When TiZrN2 (Pmmn, #59) is calculated with RPBE (remark: doubtful: it includes the strain energy of another functional's geometry), the formation energy is -1.49 eV per atom.

We ran r2SCAN on a (0001) film of Pb (about 15 Å thick, with Sn for the outermost Pb) and found that its work function is 4.07 eV.

When a (0 1 0) slab of monoclinic zinc tungstate (d_slab = 5.8 Å) is calculated with vdW-DF-cx, the electron affinity is 3.95 eV.

We ran PBE on a free-standing 2D crystal of MoWTe4 (Pmn21, #31) (layer number N = 1) and found that its density of states within about 0.2 eV of the Fermi level is 0.194 states/eV per atom.

When a (11-20) slab of Cd2HgS2Se (P3m1, #156) (d_slab = 4.2 Å) is calculated with PBEsol, the electron affinity is 4.03 eV.

When an I-for-Se substitution (I_Se) (site 2 of 4) in MoSSe (Pm, #6) (1 of 8 replaced) is calculated with LDA (remark: doubtful: it includes the strain energy of another functional's geometry), the substitution energy is 1.19 eV.

When epsilon-indium sulfide is calculated with MACE-MPA-0 (machine-learned potential), the elastic constant C44 is 17.75 GPa, the Poisson's ratio (Hill average) is 0.368, the longitudinal speed of sound in a polycrystal is 4.731 km/s, the transverse speed of sound in a polycrystal is 2.164 km/s and the elastic Debye temperature is 256.8 K.

When a free-standing 2D crystal of Hf4Se3S5 (Cm, #8) (3L) is calculated with PBE+D3(BJ), the calculated smallest direct gap is 0.711 eV.

We ran PBE0@PBE on KAgGeO3 (C2/c) and found that its calculated band gap is 2.97 eV.

We ran PBE on SnTi2O6 (C2) and found that its mean distance from Ti to its 4 nearest neighbours is 1.823 Å.

When InAlPSb (Pmm2) is calculated with PBE, the lattice constant a is 4.245 Å, the lattice constant b is 4.321 Å and the lattice constant c is 6.097 Å.

We ran r2SCAN on a (11-20) slab of Zn5SeTe4 (R3m, #160) (d_slab = 4.2 Å) and found that its mean distance to the nearest neighbour is 2.511 Å, its distance between the film's outermost nuclei is 2.675 Å and its shortest distance between two atoms is 2.376 Å.

We ran r2SCAN+D3(BJ) on a free-standing 2D crystal of BiSbSe3 (R3m, #160) (3L) and found that its calculated band gap is 0.54 eV.

When SnSi5 (Fmm2, #42) is calculated with PBEsol, the lattice constant a is 3.958 Å, the lattice constant b is 9.553 Å and the lattice constant c is 29.72 Å.

When TiPN3 (Amm2, #38) is calculated with PBE, the lattice constant a is 2.837 Å, the lattice constant b is 5.342 Å and the lattice constant c is 8.582 Å.

When a neutral Al vacancy (V_Al) (next to 8 Al and 4 Ta) in Al6NbTa (P4/mmm, #123) (vs. pure elements, 32 atoms/cell) is calculated with SevenNet-l3i5 (machine-learned potential), the formation energy is 1.87 eV.

We ran PBEsol on the (11-20) surface of InAlN2 (P3m1) (8.3 Å film) and found that its ionization energy is 5.35 eV.

When AgCu2 (P-3m1) is calculated with PBEsol, the density of states within about 0.2 eV of the Fermi level is 0.288 states/eV per atom and the mean Fermi velocity is 11.24 10⁵ m/s.

We ran r2SCAN on a neutral O vacancy (V_O) (site 2 of 2) in honeycomb sodium iridate (36-site supercell) and found that its density of states within about 0.4 eV of the Fermi level is 0.334 states/eV per atom, its spin polarisation near the Fermi level is -57.30 %, its net spin moment of the cell is 5.99 μB and its largest spin moment on one atom is 0.457 μB.

We ran PBE on a free-standing 2D crystal of Sc3BiSe2Te3S and found that its calculated widest gap near the Fermi level is 0.812 eV and its calculated gap between filled and empty levels is 0.812 eV.

When alpha-gallium fluoride is calculated with PBE, the static dielectric constant is 6.8.

We ran PBEsol on a (11-20) slab of Ge2SbAuTe5 (P3m1, #156) (d_slab = 6.5 Å) (remark: doubtful: it includes the strain energy of another functional's geometry) and found that its surface energy is 0.45 J/m².

When a neutral Zn vacancy (V_Zn) in InZnScO4 (R3m, #160) (28-site supercell) is calculated with r2SCAN, the net spin moment of the cell is 2 μB and the largest spin moment on one atom is 0.522 μB.

We ran PBE on Co2SrAs2 (I4/mmm, #139) and found that its magnetic moment is 0.20 μB per atom.